We ran r²SCAN on Cd substituting for Al in Cu2GaAlSe4 (space group I-42m) (1 in 5) and found that its lattice constant a is 5.571 Å, its lattice constant c is 11.32 Å, its average distance from the dopant site to its 4 nearest neighbors is 2.621 Å and its relative variation of the volume per atom is 1.285 %.
When the I_S defect in Cd₂HgSTe₂ (space group I-4m2) (1-in-5 replacement) is calculated with r²SCAN, the lattice constant a is 4.573 Å, the lattice constant c is 18.98 Å, the average distance from the dopant site to its 4 nearest neighbors is 3.130 Å and the relative variation of the volume per atom is 4.162 %.
We ran r²SCAN on the Ag_Zn defect (site 1 of 2) in Mg₃Cd₂Zn₂O₇ (space group Cm) (1-in-6 replacement) and found that its lattice constant a is 10.97 Å, its cell parameter along the b axis is 3.329 Å, its lattice constant c is 10.11 Å, its average distance from the dopant site to its 4 nearest neighbors is 2.202 Å and its relative variation of the volume per atom is 1.404 %.
When the Nb_Ti defect in K₂TiAs₂ (space group Ibam) (1-in-6 replacement) is calculated with r²SCAN, the lattice constant a is 7.265 Å, the cell parameter along the b axis is 13.39 Å, the lattice constant c is 6.477 Å, the average distance from the dopant site to its 4 nearest neighbors is 2.504 Å and the relative variation of the volume per atom is 0.266 %.
When TiMo₂Se₆ (space group P3m1) is calculated with r²SCAN+rVV10, the lattice constant a is 3.363 Å and the lattice constant c is 19.34 Å.
We ran HSE06 on the Ti_Sc defect in a sheet of scandium iodide (ScI₃) (1-in-8 replacement) and found that its lattice constant a is 7.290 Å, its distance between the outermost atomic planes is 3.351 Å, its average distance from the dopant site to its 6 nearest neighbors is 2.820 Å and its relative change in area per atom is -0.459 %.
When Nb3Si2 (space group P4/mbm) is calculated with PBEsol, the lattice constant a is 6.702 Å and the lattice constant c is 3.476 Å.
When the In_Mo defect (site 2 of 2) in TaMo₃Se₆Te₂ (space group P-6m2) (doped with 11.1% indium) is calculated with r²SCAN+rVV10, the lattice constant a is 3.432 Å, the lattice constant c is 26.62 Å, the average distance from the dopant site to its 6 nearest neighbors is 2.757 Å and the relative variation of the volume per atom is 2.798 %.
We ran r²SCAN on the Sb_Si defect in TiRuSi (space group Pnma) (doped with 25% antimony) and found that its lattice constant a is 6.237 Å, its cell parameter along the b axis is 3.990 Å, its lattice constant c is 7.334 Å, its average distance from the dopant site to its 9 nearest neighbors is 2.739 Å and its relative variation of the volume per atom is 5.436 %.
When ordered CdSe₀.₂₅Te₀.₇₅ (space group Amm2) is calculated with r²SCAN, the lattice constant a is 4.567 Å, the cell parameter along the b axis is 9.132 Å, the lattice constant c is 12.89 Å, the density ρ is 5.629 g/cc, the mean NN distance is 2.752 Å and the average bond length from Cd to its 4 closest atoms is 2.796 Å.
We ran r²SCAN on the Cu_Ag defect (next to 3 Te) in Rb₂Ag₂SeTe (space group P-6m2) (1-in-8 replacement) and found that its lattice constant a is 4.652 Å, its lattice constant c is 10.14 Å, its average distance from the dopant site to its 3 nearest neighbors is 2.557 Å and its relative variation of the volume per atom is -1.421 %.
We ran r²SCAN+D3(BJ) on P substituting for S (site 7 of 10) in Ta3NbMoS10 (space group Cm) (1 in 30) and found that its lattice constant a is 5.709 Å, its cell parameter along the b axis is 3.296 Å, its lattice constant c is 30.42 Å, its average distance from the dopant site to its 3 nearest neighbors is 2.457 Å and its relative variation of the volume per atom is -0.011 %.